Calculated properties

Q: What does DFT-r2SCAN give for CaGa2N4Si (I-42m, #121) (under 12 GPa)?
A: The lowest optical phonon frequency at Γ (imaginary shown as negative) is 206.2 cm-1, the mean electronic dielectric constant ε∞ is 5.369, the polarization-averaged long-wavelength refractive index is 2.317 and the optical anisotropy Δn (ne − no) is -0.085.

Task: estimate the PET-OMAD-S (machine-learned potential) result for LaBiO2Br2 (P4mm) (remark: doubtful: it relaxed to a cell whose proportions differ from the given one's by over 8%).
Answer: lowest optical phonon frequency at Γ (imaginary shown as negative) 50.40 cm-1, Tr(κL)/3 at 300 K 2.861 W/m·K, κL perpendicular to c at 300 K 4.034 W/m·K, c-axis lattice thermal conductivity at 300 K 0.515 W/m·K and orientation-averaged phonon thermal conductivity at 300 K for isotopically pure material 2.871 W/m·K

Q: What does PET-OMAD-S (machine-learned potential) give for MoNbW4 (C2/m, #12) (under 4 GPa)?
A: The lowest optical phonon frequency at Γ (imaginary shown as negative) is 147.1 cm-1.

Experiment gives LaO4P (monazite, P21/c) a refractive index of 1.787 (at 589 nm, middle principal value).
Q: What does DFT-r2SCAN give for LaO4P (I4_1/a, #88)?
A: The lowest optical phonon frequency at Γ (imaginary shown as negative) is 98.25 cm-1, the mean electronic dielectric constant ε∞ is 3.500, the polarization-averaged long-wavelength refractive index is 1.871 and the optical anisotropy Δn (ne − no) is -0.001.

Task: estimate the MACE-MPA-0 (machine-learned potential) result for WPtCd (P4/nmm) (+3% biaxial strain in the (001) plane).
Answer: lowest optical phonon frequency at Γ (imaginary shown as negative) -36.48 cm-1

Task: estimate the PBEsol+D3(BJ) result for AgCN (R3m, #160) (remark: doubtful: it relaxed to a cell whose proportions differ from the given one's by over 8%).
Answer: lowest optical phonon frequency at Γ (imaginary shown as negative) 125.2 cm-1

Task: estimate the DFT-r2SCAN result for As4GaIn4P (Imm2, #44).
Answer: lowest optical phonon frequency at Γ (imaginary shown as negative) 45.43 cm-1

Task: estimate the DFT-HSE06 result for MgPd5 (Cmmm, #65) (ε_biax = +2.4% in the (001) plane).
Answer: lowest optical phonon frequency at Γ (imaginary shown as negative) 105.7 cm-1

Q: What does DFT-r2SCAN give for CsK2P2RbZn (R3m, #160)?
A: The lowest optical phonon frequency at Γ (imaginary shown as negative) is 36.54 cm-1.

Q: What does DFT-HSE06 give for SrLaO4 (Cm) (+0.75% biaxial strain in the (100) plane)?
A: The lowest optical phonon frequency at Γ (imaginary shown as negative) is -244.3 cm-1.

Task: estimate the r2SCAN+D3(BJ) result for Al3AsGaP3 (P3m1, #156).
Answer: lowest optical phonon frequency at Γ (imaginary shown as negative) 69.64 cm-1, mean electronic dielectric constant ε∞ 8.029 and polarization-averaged long-wavelength refractive index 2.834

Q: What does DFT-PBEsol give for Cd3Se4Sn (I-42m, #121) (uniaxial strain ε = +2% along [100])?
A: The lowest optical phonon frequency at Γ (imaginary shown as negative) is 32.64 cm-1.

Q: What does DFT-r2SCAN give for CoCu2InSn8 (I4/mmm, #139)?
A: The lowest optical phonon frequency at Γ (imaginary shown as negative) is 44.56 cm-1.

Task: estimate the DFT-PBEsol result for ScAlN2 (I41/amd) (at 4 GPa).
Answer: lowest optical phonon frequency at Γ (imaginary shown as negative) 185.0 cm-1

Task: estimate the DFT-PBEsol result for Nb2Ru3Sn2 (R3m).
Answer: lowest optical phonon frequency at Γ (imaginary shown as negative) 114.9 cm-1

Task: estimate the DFT-PBEsol result for PdNiO2 (R-3m) (+1% biaxial strain in the (0001) plane).
Answer: lowest optical phonon frequency at Γ (imaginary shown as negative) 148.4 cm-1

Task: estimate the DFT-HSE06 result for AlCdRh2 (Fm-3m, #225) (in the CdRh2In lattice).
Answer: lowest optical phonon frequency at Γ (imaginary shown as negative) 144.4 cm-1

Task: estimate the DFT-PBEsol result for AgSF6 (Fm-3m).
Answer: lowest optical phonon frequency at Γ (imaginary shown as negative) 27.64 cm-1

Task: estimate the DFT-r2SCAN result for O8V2Zn3 (P-1, #2) (under 5 GPa).
Answer: lowest optical phonon frequency at Γ (imaginary shown as negative) 37.29 cm-1

Q: What does DFT-r2SCAN give for B2InN6Sc2Y (Cm, #8)?
A: The lowest optical phonon frequency at Γ (imaginary shown as negative) is -298.1 cm-1.

Task: estimate the DFT-PBEsol result for Sr3Sc2O7 (I4/mmm).
Answer: lowest optical phonon frequency at Γ (imaginary shown as negative) 49.95 cm-1

Q: What does DFT-r2SCAN give for Mg2Pd3Zn (P4/mmm, #123)?
A: The lowest optical phonon frequency at Γ (imaginary shown as negative) is 83.36 cm-1.

Task: estimate the DFT-PBEsol result for MgSrZn2 (R-3m, #166).
Answer: lowest optical phonon frequency at Γ (imaginary shown as negative) 79.34 cm-1, e-ph resistivity at 300 K (I ∥ ab) 15.98 μΩ·cm, phonon-limited resistivity along the c axis at 300 K 35.75 μΩ·cm, electron-phonon coupling parameter 0.475 and electron mean free path at 300 K 6.808 nm

Q: What does DFT-PBEsol give for Bi4Al3GaO12 (P-1)?
A: The lowest optical phonon frequency at Γ (imaginary shown as negative) is 49.13 cm-1, the mean electronic dielectric constant ε∞ is 6.729 and the polarization-averaged long-wavelength refractive index is 2.594.

Q: What does DFT-PBEsol give for MgCdSe2 (P4/mmm)?
A: The lowest optical phonon frequency at Γ (imaginary shown as negative) is 49.07 cm-1.

Q: What does GFN1-xTB (tight binding) give for Al5As3PSb (R3m, #160)?
A: The lowest optical phonon frequency at Γ (imaginary shown as negative) is -26.83 cm-1.

Q: What does r2SCAN+D3(BJ) give for H (I4/mmm, #139) (under 2 GPa)?
A: The lowest optical phonon frequency at Γ (imaginary shown as negative) is 263.3 cm-1.

Task: estimate the PET-OMAD-S (machine-learned potential) result for RbScO2 (P63/mmc) (-1% uniaxial strain along [1-100]).
Answer: lowest optical phonon frequency at Γ (imaginary shown as negative) 68.06 cm-1

Task: estimate the PET-OMat-S (machine-learned potential) result for Ag2Hf (P4/nmm, #129) (under 7.5 GPa).
Answer: lowest optical phonon frequency at Γ (imaginary shown as negative) 65.37 cm-1

Task: estimate the r2SCAN+D4 result for CaCdCl2H2O2 (P3m1, #156).
Answer: lowest optical phonon frequency at Γ (imaginary shown as negative) 53.89 cm-1, mean electronic dielectric constant ε∞ 3.090, polarization-averaged long-wavelength refractive index 1.758 and optical anisotropy Δn (ne − no) -0.041

Task: estimate the HSE12s result for Cu2Pt (Fm-3m, #225).
Answer: lowest optical phonon frequency at Γ (imaginary shown as negative) 165.8 cm-1

Q: What does DFT-r2SCAN give for WMoO6 (R3m) (at 2 GPa)?
A: The lowest optical phonon frequency at Γ (imaginary shown as negative) is -76.48 cm-1.